Simulation summary

SevenNet-l3i5+D3(BJ) (machine-learned potential) run on AlSc₃Zn₂O₈ in R3̄m finished: formation energy = -2.9 eV/atom
TM run on Ge5C3 in P-4m2 finished: computed band gap = 0.0 eV
LDA (VWN) run on Pt₂MnZr in P4/mmm finished: computed band gap = 0.0 eV
r2SCAN run on Nb2Ta3Mo4 in P-3m1 finished: computed band gap = 0.0 eV
mBEEF run on BiInCs₂I₆ in R3 finished: hole mass (harmonic mean over directions) = 0.056 m_e
PBEsol run on Sc₃Ca₂Se₆ in C2/m finished: bulk modulus = 56 GPa
TPSS run on ZnIr₂Fe in P4/mmm, +3% biaxial strain in the (001) plane finished: density of states within about 0.4 eV of the Fermi level = 0.780 states/eV per atom, largest spin moment on one atom = 2.601 μB
GW (G0W0 from r2SCAN) run on KBaP in F-43m, -1.2% biaxial strain in the (110) plane finished: computed band gap = 2.0 eV
PBEsol run on CdMgC₂N₄ in R3̄m finished: hole mass (harmonic mean over directions) = 1.192 m_e, shear modulus (Hill average) = 24.26 GPa, Young's modulus (Hill average) = 67.31 GPa, elastic constant C11 = 125.6 GPa, elastic constant C12 = 54.76 GPa
r2SCAN+D3(BJ) run on AlGa₃Se₃S in P3m1, at 3 GPa finished: change in volume = -7.213 %
r2SCAN run on LiO in Cmce finished: hole mass (harmonic mean over directions) = 1.877 m_e
PBEsol run on BiP in P2₁/m, at 0.5 GPa finished: density of states within about 0.2 eV of the Fermi level = 0.407 states/eV per atom, mean Fermi velocity = 8.040 10⁵ m/s, enthalpy relative to the C2/m structure = -23.16 meV/atom
PBEsol run on Mo₈W₂Nb in C2/m, -1.2% biaxial strain in the (001) plane finished: computed band gap = 0.0 eV
MACE-MPA-0 (machine-learned potential) run on AgPt₃Si₆ in R3̄m finished: volume = 17 Å³/atom
HSE06 run on ScHg₂RbTe₄ in I222, +1.5% shear strain between [010] and [100] finished: computed smallest direct gap = 2.369 eV, hole mass (harmonic mean over directions) = 1.339 m_e, energy relative to the unstrained cell = -0.169 meV/atom, shear stress = 0.135 GPa
HSE06 run on black orthorhombic PbCsI₃, +0.75% biaxial strain in the (001) plane finished: longest distance from Cs to its first shell of neighbours = 4.565 Å